| crystal | system | theory | remark | quadrupole coupling C_Q of ²H [MHz] | field-gradient asymmetry η |
|---|---|---|---|---|---|
| In-Ga-O in the amorphous phase (In:Ga at. ratio 1:2) | H atom (neighbours In at 1.71 Å (which has 4 O), In at 2.33 Å (4 O); nearest O at 2.33 and 2.59 Å) at an O vacancy holding one H (charge -1; as H on metal; the missing O was bonded to 2 In and 1 Ga; nearest metals In at 1.6 Å, Ga at 1.8 Å, In at 2.5 Å, Ga at 3.1 Å and Ga at 3.3 Å) | DFT (r2SCAN) | such values missed their lab check, which had only other elements; a learned potential made the glass; metals trap two of the electrons, and in HSE06 such forms are almost never as stable as charge +1 | 0.069 | 0.12 |